Boltzmann equation in PET-MAD, on a structure that the potential relaxed and DFT didn't, with Y's mass set to 159 gives Mg3P4Y2 (#156) (temperature: 300, mass of: Y, mass: 159.0) an orientationally averaged κph at T = 300 K from the BTE with a machine-learned force field and an artificial mass for one element of 3.75 W/m-K, a largest eigenvalue of the κl tensor at 300 K (Peierls–Boltzmann equation, machine-learned force field, mass of one species rescaled) of 4.65 W/m-K, a lattice thermal conductivity along the least conductive direction at 300 K (BTE, machine-learned potential, atomic mass of one element changed) of 1.95 W/m-K, a ratio of maximum to minimum directional lattice thermal conductivity at 300 K from the Boltzmann transport equation with a machine learning potential and a modified atomic mass for one element of 2.38, an isotopically pure κ_lat at 300 K (orientational average, phonon BTE, machine-learned force field, mass substitution on one element) of 3.78 W/m-K and a mean relative phonon linewidth at 300 K (BTE, machine-learning potential, one element's mass changed) of 3.3 %.